Relaxed structures from a DFT study of HBr adsorbed on hydroxylated α-Al2O3(1-102), with 4.1 terminal OH and 4.1 bridging OH per nm²

They can include metastable forms and reference structures, such as a clean host or a free molecule. Learned potentials proposed many of the starting structures, and made any amorphous part.

A slab (Al60BrH21O100), relaxed in r2SCAN+rVV10 with the first 65 atoms held:
182
Lattice="10.7983 0 0 0.6738 11.2722 0 0 0 30" pbc="T T F"
H 9.309 0.597 5
H 5.128 2.852 5.002
H 0.938 5.106 5
H 7.551 7.364 5.001
H 3.372 9.616 5.002
O 9.184 0.006 5.743
O 5 2.26 5.744
O 0.815 4.515 5.743
O 7.428 6.771 5.744
O 3.245 9.024 5.744
H 6.199 1.309 6.363
H 2.016 3.564 6.362
H 8.631 5.818 6.363
H 4.444 8.073 6.362
H 11.059 10.328 6.363
O 6.59 0.655 7.027
O 2.405 2.909 7.026
O 9.019 5.164 7.027
O 4.834 7.418 7.027
O 0.65 9.673 7.026
O 1.938 0.255 7.116
O 8.552 2.51 7.116
O 4.368 4.764 7.116
O 10.981 7.018 7.116
O 6.796 9.273 7.116
Al 8.48 0.653 7.254
Al 4.296 2.907 7.255
Al 10.91 5.162 7.255
Al 6.725 7.416 7.255
Al 2.541 9.671 7.255
Al 1.013 1.689 7.575
Al 7.627 3.944 7.575
Al 3.443 6.198 7.575
Al 10.056 8.452 7.575
Al 5.872 10.707 7.576
O 10.252 0.896 8.113
O 4.387 1.123 8.067
O 6.068 3.151 8.114
O 0.202 3.378 8.067
O 1.883 5.405 8.114
O 6.816 5.633 8.067
O 8.497 7.659 8.114
O 2.631 7.887 8.067
O 4.312 9.914 8.114
O 9.245 10.141 8.067
Al 2.867 0.288 8.807
Al 9.481 2.543 8.807
Al 5.297 4.797 8.807
Al 1.112 7.052 8.807
Al 7.726 9.306 8.807
Al 6.195 1.466 8.877
Al 2.01 3.721 8.877
Al 8.624 5.976 8.878
Al 4.439 8.23 8.877
Al 11.053 10.484 8.877
O 7.992 1.322 9.22
O 1.819 1.793 9.235
O 3.807 3.576 9.22
O 8.433 4.047 9.235
O 10.421 5.831 9.22
O 4.249 6.301 9.235
O 6.236 8.085 9.22
O 10.862 8.556 9.235
O 2.051 10.34 9.22
O 6.678 10.811 9.236
O 10.095 2.153 10.536
O 5.914 4.41 10.537
O 1.724 6.666 10.535
O 8.336 8.914 10.544
O 4.16 11.171 10.536
O 5.495 1.72 10.557
O 1.308 3.978 10.554
O 7.921 6.232 10.563
O 3.738 8.487 10.556
O 10.346 10.736 10.558
Al 8.584 0.92 10.902
Al 1.105 2.057 10.928
Al 4.407 3.176 10.899
Al 7.722 4.312 10.929
Al 11.016 5.434 10.899
Al 3.534 6.571 10.927
Al 6.835 7.697 10.906
Al 10.14 8.826 10.932
Al 2.646 9.944 10.901
Al 5.971 11.075 10.934
O 7.098 0.088 11.636
O 1.23 0.347 11.607
O 2.916 2.348 11.625
O 7.843 2.602 11.608
O 9.525 4.605 11.635
O 3.663 4.858 11.606
O 5.343 6.86 11.628
O 10.272 7.112 11.613
O 1.153 9.114 11.628
O 6.094 9.366 11.625
Al 3.049 0.635 12.305
Al 6.354 1.766 12.344
Al 9.652 2.885 12.306
Al 2.174 4.024 12.328
Al 5.468 5.148 12.303
Al 8.78 6.285 12.34
Al 1.278 7.408 12.306
Al 4.599 8.537 12.339
Al 11.211 10.788 12.342
Al 7.895 9.657 12.352
O 4.856 0.535 12.708
O 9.446 0.971 12.681
O 0.664 2.8 12.694
O 5.268 3.23 12.679
O 7.276 5.055 12.712
O 1.085 5.484 12.672
O 3.088 7.304 12.697
O 7.698 7.737 12.708
O 9.703 9.559 12.72
O 3.506 9.992 12.677
O 2.325 0.91 13.989
O 6.957 1.377 14.018
O 8.936 3.16 13.99
O 2.768 3.638 14.011
O 4.758 5.414 13.997
O 9.391 5.89 14.029
O 0.56 7.67 14.004
O 5.19 8.138 14.017
O 1.004 10.399 14.019
O 7.218 9.906 14.067
Al 0.415 5.734 14.348
Al 2.795 10.265 14.35
Al 8.742 1.21 14.368
Al 1.281 2.406 14.419
Al 4.561 3.479 14.355
Al 7.868 4.622 14.425
Al 3.705 6.91 14.417
Al 6.996 8.033 14.397
Al 5.493 0.129 14.451
Al 10.3 9.188 14.463
O 10.561 1.579 15.138
O 4.687 1.811 15.119
O 0.509 4.057 15.115
O 2.925 8.567 15.101
O 6.365 3.829 15.171
O 2.189 6.081 15.161
O 7.13 6.317 15.171
O 8.8 8.302 15.249
O 4.606 10.593 15.156
O 9.55 10.817 15.169
Al 3.139 1.01 15.649
Al 9.754 3.243 15.643
Al 5.549 5.518 15.658
Al 1.376 7.781 15.654
Al 8.948 6.506 15.831
Al 4.641 8.821 15.942
Al 8.028 10.042 15.919
Al 6.459 2.045 15.993
Al 2.281 4.29 15.976
Al 11.33 11.083 15.996
O 6.348 0.217 16.121
O 2.206 2.442 16.11
O 8.828 4.679 16.11
O 4.618 6.951 16.115
O 11.264 9.213 16.128
O 8.361 2.039 16.201
O 4.166 4.3 16.212
O 10.798 6.544 16.208
O 6.511 8.804 16.193
O 2.418 11.067 16.194
H 8.815 1.408 16.868
H 4.564 3.645 16.874
H 0.398 5.878 16.862
H 2.799 10.416 16.868
H 6.687 8.235 16.953
O 10.053 0.584 17.485
O 5.77 2.723 17.499
O 1.564 4.939 17.485
O 3.97 9.447 17.476
O 8.369 6.827 17.626
H 8.596 7.701 18.072
H 5.648 2.129 18.241
H 1.438 4.335 18.218
H 8.505 6.079 18.218
H 3.834 8.862 18.221
H 10.408 11.267 18.175
Br 8.531 9.733 18.366

A slab (Al60BrH21O100), relaxed in r2SCAN+rVV10 with the first 65 atoms held:
182
Lattice="10.7983 0 0 0.6738 11.2722 0 0 0 30" pbc="T T F"
H 9.309 0.597 5
H 5.128 2.852 5.002
H 0.938 5.106 5
H 7.551 7.364 5.001
H 3.372 9.616 5.002
O 9.184 0.006 5.743
O 5 2.26 5.744
O 0.815 4.515 5.743
O 7.428 6.771 5.744
O 3.245 9.024 5.744
H 6.199 1.309 6.363
H 2.016 3.564 6.362
H 8.631 5.818 6.363
H 4.444 8.073 6.362
H 11.059 10.328 6.363
O 6.59 0.655 7.027
O 2.405 2.909 7.026
O 9.019 5.164 7.027
O 4.834 7.418 7.027
O 0.65 9.673 7.026
O 1.938 0.255 7.116
O 8.552 2.51 7.116
O 4.368 4.764 7.116
O 10.981 7.018 7.116
O 6.796 9.273 7.116
Al 8.48 0.653 7.254
Al 4.296 2.907 7.255
Al 10.91 5.162 7.255
Al 6.725 7.416 7.255
Al 2.541 9.671 7.255
Al 1.013 1.689 7.575
Al 7.627 3.944 7.575
Al 3.443 6.198 7.575
Al 10.056 8.452 7.575
Al 5.872 10.707 7.576
O 10.252 0.896 8.113
O 4.387 1.123 8.067
O 6.068 3.151 8.114
O 0.202 3.378 8.067
O 1.883 5.405 8.114
O 6.816 5.633 8.067
O 8.497 7.659 8.114
O 2.631 7.887 8.067
O 4.312 9.914 8.114
O 9.245 10.141 8.067
Al 2.867 0.288 8.807
Al 9.481 2.543 8.807
Al 5.297 4.797 8.807
Al 1.112 7.052 8.807
Al 7.726 9.306 8.807
Al 6.195 1.466 8.877
Al 2.01 3.721 8.877
Al 8.624 5.976 8.878
Al 4.439 8.23 8.877
Al 11.053 10.484 8.877
O 7.992 1.322 9.22
O 1.819 1.793 9.235
O 3.807 3.576 9.22
O 8.433 4.047 9.235
O 10.421 5.831 9.22
O 4.249 6.301 9.235
O 6.236 8.085 9.22
O 10.862 8.556 9.235
O 2.051 10.34 9.22
O 6.678 10.811 9.236
O 10.094 2.152 10.538
O 5.913 4.404 10.539
O 1.729 6.663 10.534
O 8.336 8.924 10.538
O 4.153 11.17 10.54
O 5.495 1.718 10.557
O 1.308 3.974 10.555
O 7.922 6.236 10.555
O 3.739 8.489 10.56
O 10.347 10.74 10.556
Al 8.589 0.927 10.903
Al 1.109 2.058 10.931
Al 4.401 3.171 10.9
Al 7.721 4.311 10.931
Al 11.022 5.431 10.899
Al 3.537 6.567 10.93
Al 6.829 7.692 10.9
Al 10.147 8.825 10.929
Al 2.649 9.947 10.907
Al 5.956 11.084 10.925
O 7.096 0.103 11.649
O 1.23 0.347 11.612
O 2.914 2.343 11.625
O 7.843 2.599 11.623
O 9.529 4.599 11.625
O 3.663 4.851 11.607
O 5.344 6.861 11.632
O 10.276 7.113 11.604
O 1.155 9.111 11.623
O 6.091 9.376 11.624
Al 3.023 0.636 12.335
Al 9.664 2.887 12.314
Al 2.168 4.018 12.341
Al 5.466 5.139 12.305
Al 8.79 6.283 12.323
Al 1.283 7.403 12.306
Al 4.588 8.546 12.345
Al 7.895 9.663 12.316
Al 11.214 10.788 12.336
Al 6.364 1.768 12.357
O 4.846 0.552 12.696
O 9.443 0.969 12.683
O 0.671 2.786 12.705
O 5.268 3.213 12.691
O 7.28 5.06 12.691
O 1.083 5.483 12.675
O 3.095 7.303 12.698
O 7.699 7.747 12.677
O 9.697 9.559 12.706
O 3.51 9.999 12.709
O 2.384 0.906 14.03
O 8.934 3.152 13.994
O 2.769 3.625 14.012
O 4.748 5.411 13.983
O 9.382 5.887 14.005
O 0.571 7.663 13.998
O 5.216 8.143 14.024
O 7.173 9.946 14.044
O 0.997 10.387 14.002
O 6.936 1.339 14.1
Al 7.009 7.969 14.34
Al 5.385 0.166 14.393
Al 8.785 1.214 14.38
Al 1.321 2.368 14.449
Al 4.538 3.455 14.367
Al 7.915 4.673 14.408
Al 0.381 5.737 14.357
Al 3.682 6.881 14.417
Al 10.348 9.185 14.431
Al 2.791 10.314 14.428
O 6.384 3.853 15.105
O 0.507 4.063 15.113
O 7.126 6.313 15.121
O 2.945 8.551 15.108
O 9.53 10.81 15.146
O 10.557 1.57 15.158
O 4.722 1.776 15.198
O 2.181 6.074 15.168
O 8.793 8.32 15.164
O 4.685 10.553 15.225
Al 9.767 3.26 15.647
Al 5.565 5.508 15.633
Al 1.379 7.767 15.663
Al 8.033 9.952 15.658
Al 6.507 2.183 15.935
Al 4.718 8.754 15.869
Al 3.112 0.969 15.957
Al 2.264 4.295 15.995
Al 8.897 6.537 15.993
Al 11.397 11.056 16.035
O 2.173 2.469 16.125
O 8.821 4.688 16.105
O 4.644 6.934 16.091
O 11.236 9.19 16.114
O 8.368 2.037 16.192
O 4.177 4.289 16.183
O 10.778 6.546 16.21
O 2.408 11.008 16.166
O 6.46 0.168 16.309
O 6.59 8.834 16.286
H 8.753 1.402 16.884
H 4.623 3.681 16.861
H 0.379 5.896 16.878
H 6.993 8.14 16.912
H 5.802 0.017 17.019
H 3.1 9.913 17.082
O 3.77 9.219 17.449
O 9.92 0.451 17.486
O 5.96 2.91 17.457
O 1.568 4.97 17.492
O 8.175 7.198 17.49
H 4.232 9.73 18.138
H 5.66 2.362 18.187
H 8.054 6.625 18.247
H 9.954 0.006 18.332
Br 3.95 0.716 18.334
H 1.482 4.409 18.264

A slab (Al60BrH21O100), relaxed in r2SCAN+rVV10 with the first 65 atoms held:
182
Lattice="10.7983 0 0 0.6738 11.2722 0 0 0 30" pbc="T T F"
H 9.309 0.597 5
H 5.128 2.852 5.002
H 0.938 5.106 5
H 7.551 7.364 5.001
H 3.372 9.616 5.002
O 9.184 0.006 5.743
O 5 2.26 5.744
O 0.815 4.515 5.743
O 7.428 6.771 5.744
O 3.245 9.024 5.744
H 6.199 1.309 6.363
H 2.016 3.564 6.362
H 8.631 5.818 6.363
H 4.444 8.073 6.362
H 11.059 10.328 6.363
O 6.59 0.655 7.027
O 2.405 2.909 7.026
O 9.019 5.164 7.027
O 4.834 7.418 7.027
O 0.65 9.673 7.026
O 1.938 0.255 7.116
O 8.552 2.51 7.116
O 4.368 4.764 7.116
O 10.981 7.018 7.116
O 6.796 9.273 7.116
Al 8.48 0.653 7.254
Al 4.296 2.907 7.255
Al 10.91 5.162 7.255
Al 6.725 7.416 7.255
Al 2.541 9.671 7.255
Al 1.013 1.689 7.575
Al 7.627 3.944 7.575
Al 3.443 6.198 7.575
Al 10.056 8.452 7.575
Al 5.872 10.707 7.576
O 10.252 0.896 8.113
O 4.387 1.123 8.067
O 6.068 3.151 8.114
O 0.202 3.378 8.067
O 1.883 5.405 8.114
O 6.816 5.633 8.067
O 8.497 7.659 8.114
O 2.631 7.887 8.067
O 4.312 9.914 8.114
O 9.245 10.141 8.067
Al 2.867 0.288 8.807
Al 9.481 2.543 8.807
Al 5.297 4.797 8.807
Al 1.112 7.052 8.807
Al 7.726 9.306 8.807
Al 6.195 1.466 8.877
Al 2.01 3.721 8.877
Al 8.624 5.976 8.878
Al 4.439 8.23 8.877
Al 11.053 10.484 8.877
O 7.992 1.322 9.22
O 1.819 1.793 9.235
O 3.807 3.576 9.22
O 8.433 4.047 9.235
O 10.421 5.831 9.22
O 4.249 6.301 9.235
O 6.236 8.085 9.22
O 10.862 8.556 9.235
O 2.051 10.34 9.22
O 6.678 10.811 9.236
O 10.094 2.157 10.535
O 5.907 4.405 10.544
O 1.731 6.663 10.536
O 8.339 8.916 10.536
O 4.158 11.173 10.537
O 5.492 1.723 10.562
O 1.308 3.978 10.556
O 7.917 6.228 10.559
O 3.739 8.483 10.557
O 10.351 10.741 10.554
Al 8.586 0.925 10.899
Al 1.104 2.063 10.927
Al 4.406 3.188 10.906
Al 7.711 4.317 10.932
Al 11.015 5.435 10.901
Al 3.542 6.565 10.934
Al 6.828 7.684 10.902
Al 10.148 8.82 10.929
Al 2.652 9.94 10.899
Al 5.966 11.076 10.929
O 7.096 0.096 11.635
O 1.234 0.349 11.606
O 2.914 2.351 11.628
O 7.842 2.603 11.613
O 9.522 4.605 11.628
O 3.665 4.857 11.625
O 5.343 6.851 11.636
O 10.273 7.11 11.607
O 1.161 9.111 11.625
O 6.088 9.365 11.608
Al 3.038 0.639 12.303
Al 6.35 1.776 12.34
Al 9.647 2.899 12.306
Al 2.17 4.028 12.339
Al 8.781 6.279 12.342
Al 1.294 7.398 12.306
Al 4.599 8.529 12.345
Al 7.896 9.648 12.306
Al 11.217 10.787 12.328
Al 5.466 5.148 12.352
O 4.847 0.546 12.712
O 9.454 0.975 12.672
O 0.658 2.795 12.697
O 5.269 3.228 12.708
O 7.274 5.05 12.72
O 1.077 5.483 12.677
O 3.101 7.298 12.708
O 7.69 7.734 12.681
O 9.707 9.563 12.694
O 3.513 9.993 12.679
O 2.329 0.905 13.997
O 6.962 1.381 14.03
O 8.929 3.161 14.004
O 2.761 3.629 14.018
O 9.373 5.89 14.019
O 0.57 7.673 13.989
O 5.202 8.14 14.018
O 7.18 9.924 13.991
O 1.012 10.401 14.011
O 4.788 5.397 14.067
Al 8.784 1.225 14.348
Al 5.439 0.113 14.425
Al 1.275 2.4 14.417
Al 4.566 3.523 14.397
Al 0.365 5.755 14.35
Al 6.987 7.973 14.368
Al 10.323 9.169 14.42
Al 2.806 10.242 14.355
Al 7.87 4.679 14.463
Al 3.738 6.892 14.451
O 0.495 4.058 15.101
O 8.805 8.342 15.139
O 2.932 8.574 15.119
O 9.552 10.82 15.115
O 10.558 1.572 15.161
O 4.7 1.808 15.17
O 6.371 3.792 15.249
O 2.176 6.084 15.156
O 7.121 6.308 15.17
O 4.609 10.592 15.171
Al 1.384 7.773 15.649
Al 7.998 10.007 15.643
Al 3.119 1.009 15.658
Al 9.744 3.272 15.655
Al 6.519 1.997 15.831
Al 2.211 4.311 15.943
Al 5.599 5.532 15.918
Al 8.9 6.574 15.997
Al 4.703 8.807 15.993
Al 11.324 11.053 15.976
O 6.398 0.17 16.11
O 2.188 2.442 16.115
O 8.835 4.704 16.128
O 4.592 6.981 16.121
O 11.249 9.205 16.11
O 8.368 2.035 16.209
O 4.081 4.295 16.194
O 10.787 6.558 16.193
O 6.605 8.803 16.201
O 2.41 11.063 16.212
H 8.767 1.37 16.863
H 0.37 5.907 16.868
H 7.058 8.171 16.869
H 2.808 10.408 16.875
H 4.259 3.726 16.954
O 9.932 0.43 17.485
O 1.54 4.938 17.476
O 8.297 7.346 17.486
O 4.014 9.485 17.499
O 5.938 2.317 17.625
H 6.165 3.19 18.073
H 6.069 1.567 18.215
H 1.4 4.353 18.22
H 7.977 6.756 18.174
H 3.893 8.891 18.241
H 10.481 11.099 18.219
Br 6.101 5.222 18.366

A slab (Al60BrH21O100), relaxed in r2SCAN+rVV10 with the first 65 atoms held:
182
Lattice="10.7983 0 0 0.6738 11.2722 0 0 0 30" pbc="T T F"
H 9.309 0.597 5
H 5.128 2.852 5.002
H 0.938 5.106 5
H 7.551 7.364 5.001
H 3.372 9.616 5.002
O 9.184 0.006 5.743
O 5 2.26 5.744
O 0.815 4.515 5.743
O 7.428 6.771 5.744
O 3.245 9.024 5.744
H 6.199 1.309 6.363
H 2.016 3.564 6.362
H 8.631 5.818 6.363
H 4.444 8.073 6.362
H 11.059 10.328 6.363
O 6.59 0.655 7.027
O 2.405 2.909 7.026
O 9.019 5.164 7.027
O 4.834 7.418 7.027
O 0.65 9.673 7.026
O 1.938 0.255 7.116
O 8.552 2.51 7.116
O 4.368 4.764 7.116
O 10.981 7.018 7.116
O 6.796 9.273 7.116
Al 8.48 0.653 7.254
Al 4.296 2.907 7.255
Al 10.91 5.162 7.255
Al 6.725 7.416 7.255
Al 2.541 9.671 7.255
Al 1.013 1.689 7.575
Al 7.627 3.944 7.575
Al 3.443 6.198 7.575
Al 10.056 8.452 7.575
Al 5.872 10.707 7.576
O 10.252 0.896 8.113
O 4.387 1.123 8.067
O 6.068 3.151 8.114
O 0.202 3.378 8.067
O 1.883 5.405 8.114
O 6.816 5.633 8.067
O 8.497 7.659 8.114
O 2.631 7.887 8.067
O 4.312 9.914 8.114
O 9.245 10.141 8.067
Al 2.867 0.288 8.807
Al 9.481 2.543 8.807
Al 5.297 4.797 8.807
Al 1.112 7.052 8.807
Al 7.726 9.306 8.807
Al 6.195 1.466 8.877
Al 2.01 3.721 8.877
Al 8.624 5.976 8.878
Al 4.439 8.23 8.877
Al 11.053 10.484 8.877
O 7.992 1.322 9.22
O 1.819 1.793 9.235
O 3.807 3.576 9.22
O 8.433 4.047 9.235
O 10.421 5.831 9.22
O 4.249 6.301 9.235
O 6.236 8.085 9.22
O 10.862 8.556 9.235
O 2.051 10.34 9.22
O 6.678 10.811 9.236
O 10.091 2.151 10.544
O 5.915 4.408 10.536
O 1.726 6.662 10.536
O 8.343 8.918 10.536
O 4.153 11.174 10.535
O 5.493 1.724 10.556
O 1.303 3.973 10.558
O 7.924 6.229 10.558
O 3.737 8.486 10.554
O 10.35 10.741 10.562
Al 8.591 0.933 10.906
Al 1.097 2.062 10.931
Al 4.402 3.181 10.901
Al 7.726 4.311 10.934
Al 11.013 5.429 10.902
Al 3.534 6.565 10.928
Al 6.836 7.685 10.899
Al 10.15 8.821 10.929
Al 2.646 9.943 10.899
Al 5.962 11.081 10.928
O 7.099 0.096 11.628
O 1.229 0.349 11.613
O 2.908 2.351 11.628
O 7.85 2.602 11.625
O 9.527 4.597 11.636
O 3.659 4.856 11.607
O 5.345 6.857 11.625
O 10.272 7.111 11.608
O 1.156 9.114 11.634
O 6.092 9.367 11.606
Al 3.033 0.645 12.306
Al 6.355 1.774 12.339
Al 2.168 4.024 12.341
Al 5.478 5.144 12.305
Al 8.783 6.275 12.344
Al 1.282 7.393 12.305
Al 4.603 8.533 12.328
Al 7.897 9.657 12.303
Al 11.209 10.794 12.339
Al 9.65 2.893 12.352
O 4.843 0.541 12.696
O 9.453 0.973 12.708
O 0.66 2.795 12.72
O 5.261 3.229 12.676
O 7.285 5.043 12.708
O 1.077 5.479 12.681
O 3.093 7.308 12.693
O 7.697 7.739 12.679
O 9.705 9.564 12.712
O 3.514 9.993 12.672
O 2.315 0.906 14.004
O 6.946 1.374 14.017
O 2.759 3.636 14.019
O 4.754 5.418 13.989
O 9.386 5.885 14.018
O 0.566 7.669 13.99
O 5.197 8.146 14.011
O 7.187 9.923 13.997
O 1.022 10.399 14.029
O 8.973 3.142 14.067
Al 4.55 3.501 14.35
Al 2.844 10.243 14.348
Al 5.459 0.146 14.417
Al 8.751 1.269 14.396
Al 0.373 5.718 14.368
Al 3.71 6.914 14.419
Al 6.99 7.988 14.355
Al 10.297 9.131 14.425
Al 1.256 2.424 14.463
Al 7.922 4.637 14.451
O 4.68 1.804 15.101
O 2.191 6.088 15.138
O 7.116 6.319 15.119
O 2.938 8.566 15.115
O 10.556 1.538 15.249
O 6.361 3.829 15.156
O 0.507 4.053 15.169
O 8.794 8.338 15.171
O 4.618 10.59 15.161
O 9.559 10.825 15.17
Al 5.568 5.518 15.649
Al 1.384 7.752 15.642
Al 3.131 1.017 15.654
Al 7.977 10.027 15.658
Al 11.377 11.015 15.83
Al 6.396 2.057 15.942
Al 9.783 3.278 15.919
Al 2.287 4.319 15.997
Al 8.888 6.553 15.992
Al 4.71 8.799 15.976
O 6.373 0.187 16.115
O 2.221 2.45 16.128
O 8.777 4.726 16.121
O 4.635 6.95 16.11
O 11.256 9.188 16.109
O 8.266 2.04 16.194
O 4.173 4.303 16.193
O 10.79 6.548 16.201
O 6.595 8.808 16.211
O 2.428 11.053 16.208
H 4.553 3.652 16.868
H 0.444 5.917 16.868
H 6.993 8.154 16.874
H 2.826 10.388 16.863
H 8.443 1.47 16.953
O 5.724 2.682 17.476
O 1.684 5.092 17.485
O 8.199 7.232 17.498
O 3.992 9.448 17.485
O 10.124 0.065 17.624
H 10.35 0.938 18.07
H 5.588 2.098 18.221
H 1.365 4.503 18.176
H 8.075 6.636 18.239
H 3.867 8.845 18.219
H 10.932 10.588 18.216
Br 10.286 2.97 18.366

A slab (Al60BrH21O100), relaxed in r2SCAN+rVV10 with the first 65 atoms held:
182
Lattice="10.7983 0 0 0.6738 11.2722 0 0 0 30" pbc="T T F"
H 9.309 0.597 5
H 5.128 2.852 5.002
H 0.938 5.106 5
H 7.551 7.364 5.001
H 3.372 9.616 5.002
O 9.184 0.006 5.743
O 5 2.26 5.744
O 0.815 4.515 5.743
O 7.428 6.771 5.744
O 3.245 9.024 5.744
H 6.199 1.309 6.363
H 2.016 3.564 6.362
H 8.631 5.818 6.363
H 4.444 8.073 6.362
H 11.059 10.328 6.363
O 6.59 0.655 7.027
O 2.405 2.909 7.026
O 9.019 5.164 7.027
O 4.834 7.418 7.027
O 0.65 9.673 7.026
O 1.938 0.255 7.116
O 8.552 2.51 7.116
O 4.368 4.764 7.116
O 10.981 7.018 7.116
O 6.796 9.273 7.116
Al 8.48 0.653 7.254
Al 4.296 2.907 7.255
Al 10.91 5.162 7.255
Al 6.725 7.416 7.255
Al 2.541 9.671 7.255
Al 1.013 1.689 7.575
Al 7.627 3.944 7.575
Al 3.443 6.198 7.575
Al 10.056 8.452 7.575
Al 5.872 10.707 7.576
O 10.252 0.896 8.113
O 4.387 1.123 8.067
O 6.068 3.151 8.114
O 0.202 3.378 8.067
O 1.883 5.405 8.114
O 6.816 5.633 8.067
O 8.497 7.659 8.114
O 2.631 7.887 8.067
O 4.312 9.914 8.114
O 9.245 10.141 8.067
Al 2.867 0.288 8.807
Al 9.481 2.543 8.807
Al 5.297 4.797 8.807
Al 1.112 7.052 8.807
Al 7.726 9.306 8.807
Al 6.195 1.466 8.877
Al 2.01 3.721 8.877
Al 8.624 5.976 8.878
Al 4.439 8.23 8.877
Al 11.053 10.484 8.877
O 7.992 1.322 9.22
O 1.819 1.793 9.235
O 3.807 3.576 9.22
O 8.433 4.047 9.235
O 10.421 5.831 9.22
O 4.249 6.301 9.235
O 6.236 8.085 9.22
O 10.862 8.556 9.235
O 2.051 10.34 9.22
O 6.678 10.811 9.236
O 10.096 2.154 10.538
O 5.911 4.408 10.537
O 1.726 6.662 10.537
O 8.341 8.917 10.537
O 4.155 11.172 10.538
O 5.492 1.721 10.558
O 1.308 3.976 10.558
O 7.922 6.23 10.557
O 3.736 8.486 10.557
O 10.351 10.74 10.558
Al 8.587 0.924 10.901
Al 1.106 2.06 10.931
Al 4.402 3.179 10.901
Al 7.72 4.314 10.93
Al 11.017 5.433 10.901
Al 3.535 6.569 10.93
Al 6.832 7.687 10.901
Al 10.15 8.823 10.93
Al 2.648 9.944 10.902
Al 5.964 11.078 10.931
O 7.097 0.094 11.63
O 1.232 0.349 11.613
O 2.912 2.348 11.631
O 7.846 2.603 11.612
O 9.527 4.603 11.632
O 3.66 4.857 11.61
O 5.341 6.857 11.629
O 10.275 7.111 11.612
O 1.157 9.112 11.63
O 6.09 9.366 11.61
Al 3.038 0.637 12.315
Al 6.354 1.772 12.341
Al 9.653 2.89 12.312
Al 2.171 4.026 12.343
Al 5.467 5.145 12.309
Al 8.785 6.28 12.342
Al 1.283 7.4 12.311
Al 4.599 8.536 12.34
Al 7.898 9.653 12.308
Al 11.214 10.79 12.342
O 4.846 0.544 12.708
O 9.45 0.975 12.685
O 0.663 2.796 12.708
O 5.264 3.229 12.684
O 7.276 5.052 12.703
O 1.082 5.483 12.685
O 3.091 7.306 12.704
O 7.695 7.736 12.682
O 9.707 9.561 12.704
O 3.51 9.994 12.685
O 2.329 0.906 14.012
O 6.949 1.376 14.019
O 8.937 3.157 14.007
O 2.769 3.631 14.025
O 4.752 5.416 14.002
O 9.38 5.882 14.027
O 0.569 7.667 14.005
O 5.195 8.14 14.02
O 7.183 9.917 14
O 1.013 10.396 14.024
Al 5.462 0.147 14.437
Al 8.742 1.228 14.363
Al 1.28 2.406 14.44
Al 4.567 3.486 14.367
Al 7.886 4.659 14.432
Al 0.38 5.739 14.366
Al 3.704 6.918 14.434
Al 6.99 7.994 14.36
Al 10.322 9.171 14.434
Al 2.81 10.252 14.367
O 4.695 1.806 15.149
O 0.504 4.055 15.13
O 7.122 6.312 15.129
O 2.934 8.565 15.128
O 9.55 10.818 15.127
O 10.552 1.574 15.181
O 6.371 3.833 15.164
O 2.187 6.083 15.178
O 8.802 8.336 15.171
O 4.615 10.591 15.179
Al 3.134 1.009 15.683
Al 9.747 3.256 15.664
Al 5.56 5.52 15.658
Al 1.376 7.771 15.665
Al 7.992 10.019 15.661
Al 6.448 2.029 15.997
Al 2.279 4.299 15.992
Al 8.892 6.558 15.983
Al 4.704 8.808 15.989
Al 11.318 11.062 15.989
O 6.394 0.176 16.11
O 2.203 2.444 16.127
O 8.815 4.692 16.13
O 4.636 6.952 16.122
O 11.248 9.204 16.125
O 8.341 2.044 16.224
O 4.169 4.303 16.217
O 10.781 6.549 16.215
O 6.595 8.803 16.211
O 2.41 11.061 16.221
H 8.735 1.388 16.884
H 4.566 3.656 16.886
H 0.38 5.893 16.877
H 6.977 8.154 16.88
H 2.797 10.404 16.884
O 9.935 0.431 17.5
O 5.681 2.618 17.497
O 1.57 4.947 17.501
O 8.191 7.203 17.494
O 3.994 9.445 17.499
H 1.374 4.334 18.211
H 3.878 8.857 18.245
H 10.473 11.105 18.235
H 6.191 2.792 18.288
H 8.159 6.671 18.29
Br 8.862 3.993 18.997
H 9.078 3.602 20.352
